Simulation summary

[RPBE] Pd₃CoGe₂ in No. 38: calculated E_gap = 0.00 eV
[DFT-PBEsol] Sn₂ScKO₆ in No. 123: volume = 12.8 Å³/atom
[DFT (r2SCAN)] niobium in No. 229, under 2 GPa: bulk elastic modulus = 187 GPa; vs experiment: Nb (Im-3m) at ambient pressure: bulk modulus 163.78 GPa (298 K)
[DFT-PBE] face-centered cubic cobalt: total magnetic moment per atom = 1.66 μ_B/atom; vs experiment: saturation moment per atom 1.7 μB (fcc, approximate value)